Computed values

r2SCAN+rVV10 run on arsenopyrite-type RuSbTe (P21/c) finished: bulk modulus B0 = 120 GPa
hybrid DFT (HSE06) run on double perovskite Ba2MnO6W finished: Λ at κ_cum/κL = 0.5 (HSE06 phonon BTE, 300 K) = 8.2 nm, four-phonon scattering fraction for heat-carrying phonons at 300 K (BTE, HSE06) = 15.3 %